DFT results

compound  space group  functional  remark  polycrystalline transverse sound velocity [km s⁻¹]  Debye temperature from elastic constants [K]
AlW2Mo3  Pm  EAM (force field)  -  2.889  379.8
ordered CuI0.75Br0.25  P-43m, No. 215  PET-MAD-S 1.6 (machine-learned potential)  -  1.586  179.3
ordered Al0.75Ga0.25As  P-43m, No. 215  PET-OMat-S+D3(BJ) (machine-learned potential)  -  3.111  363.2
ordered In0.25Ga0.75Sb  P-43m, No. 215  DFT (LDA)  doubtful  1.738  188.8
In1 O9 Sc5  Cm, No. 8  SevenNet-0 (machine-learned potential)  -  3.485  511.8
As1 S2 Se1 Tl3  Cm, No. 8  DFT (PBEsol)  -  1.135  127.2
Eu1 Ge2 Si2 Sr1  Imm2, No. 44  PET-OMat-S (machine-learned potential)  -  2.032  236.5
Hf1 Mo1 Sc1 V1 W2  Cm, No. 8  PET-MAD-S 1.6 (machine-learned potential)  -  2.491  317.9